Simulation summary

1. AuNi₇ in Fm3̄m, no. 225: EAM (force field) volume per atom 11.6 Å³/atom
2. Ga₂AlP₃ in P3m1, no. 156, biaxial ε∥ = +2%, (0001) plane: GFN1-xTB (tight binding) E_strained − E_unstrained 7.965 meV per atom, average in-plane stress (σxx + σyy)/2 (tensile > 0) 2.820 GPa
3. ZrNbSn in I4/mmm, +2% biaxial strain in the (110) plane: MACE-MPA-0 (machine-learned potential) lowest ω_opt(Γ) (< 0 if imaginary) 74.34 cm^-1
4. Au3TaSeTe3 in R3m: HSE theoretical Eg 1.52 eV
5. double perovskite strontium aluminum tantalate in Fm3̄m, no. 225, uniaxially strained by -1.2% along [001]: ωB97X theoretical Eg 10.37 eV
6. ordered Sc₀.₇₅Al₀.₂₅N in Pm3̄m, no. 221: SOGGA11 volume per atom 10.8 Å³/atom
7. SnGe6Si in I-4, +1% biaxial strain in the (001) plane: r²SCAN strain perpendicular to the (001) plane -0.738 %
8. Ca₅Mg in P6̄2m, no. 189: GGA-PBEsol polarization-averaged intraband plasma energy 1.567 eV, ħω_p,ab 1.706 eV, c-axis Drude plasma frequency 1.242 eV, direction-averaged resistivity scaling figure of merit (ρ0λ) 57.40 10⁻¹⁶ Ω m², ρλ perpendicular to the c-axis 51.80 10⁻¹⁶ Ω m², ρλ product along [001] 73.23 10⁻¹⁶ Ω m²
9. Sr₄Au₆GaSi in Fmm2, no. 42: GGA-PBEsol (remark: doubtful: the cell and its end members may not have kept one structure) mixing energy relative to Sr₂Au₃Ga and Sr₂Au₃Si in the Pmm2 structure -2.493 meV per atom
10. KTlI2 in R3m, +1.5% uniaxial strain along [11-20]: WC lowest ω_opt(Γ) (< 0 if imaginary) 46.41 cm^-1
11. Zr₄C₂SSe in P6̄m2, no. 187: GGA-PBEsol ρ(300 K) 14.1 μΩ cm
12. Bi₁₂SnO₂₀ in I23, no. 197, uniaxially strained by -2.4% along [111]: r²SCAN lattice parameter a 10.23 Å, density ρ 9.137 g cm⁻³, average distance from each atom to its closest neighbor 2.077 Å, shortest O–neighbor distance in the first coordination shell 1.959 Å, distance from O to its farthest first-shell neighbor 2.250 Å, average strain perpendicular to the loading direction 0.793 %